Simulation summary

compound, symmetry, case, theory, result
BaSr2CuF8, #2, -, DFT (r2SCAN), average phonon frequency of the Ba atoms 113 1/cm; average phonon frequency of the Sr atoms 141 1/cm; average phonon frequency of the Cu atoms 205 1/cm; average phonon frequency of the F atoms 252 1/cm
CaTi2O5, #55, at 600 K, DFT (r2SCAN), grain-interior phonon thermal conductivity parallel to a at 100 nm grain size 1.5 W/(m·K); lattice thermal conductivity κ_L of an individual 100 nm crystallite along the b axis 2.8 W/(m·K); grain-interior phonon thermal conductivity parallel to c at 100 nm grain size 2.2 W/(m·K)